Simulation summary

transition-state theory on r²SCAN+rVV10 predicts that the reaction C2H5S2* → C2H5S* + S* at a full inhibitor layer of 1,2-ethanedithiol (bound by ethanedithiol → C2H5S2* + ½ H2; 6.1 per nm²) on clean Cu(111) surface (1.48 nm² cell) (remark: this method missed its lab check on layers' densities and losses; a surface atom is also pulled from its site; the product can fall back, so it assumes a further step that takes 1 s; the products may lie far above their lowest places; with estimated vibrations) has a base-10 logarithm of the per-site net rate in s⁻¹ at 150 °C, assuming no competing reactions of -8.9, a base-10 logarithm of the per-site net rate in s⁻¹ at 250 °C, assuming no competing reactions of -7.2, a base-10 logarithm of the per-site net rate in s⁻¹ at 350 °C, assuming no competing reactions of -6.1 and a base-10 logarithm of the per-site net rate in s⁻¹ at 450 °C, assuming no competing reactions of -5.3.